Computed values

crystal; space group; method; result
Ca4ScTe8Y3; R-3m, no. 166; r2SCAN+rVV10; "mean Bader charge (Ca) 1.41 e; mean Bader charge (Y) 1.70 e; mean Bader charge (Sc) 1.54 e; mean Bader charge (Te) -1.54 e"
B12Ba2H12; Fm-3, no. 202; r²SCAN; "electrons per atom (filled shells, Ba 5p) 6.0; band centre from the Fermi level (filled shells, Ba 5p) -16.50 eV; electrons per atom (filled shells, B 2p) 2.4; band centre from the Fermi level (filled shells, B 2p) -8.27 eV; electrons per atom (filled shells, H 1s) 0.9; band centre from the Fermi level (filled shells, H 1s) -8.56 eV"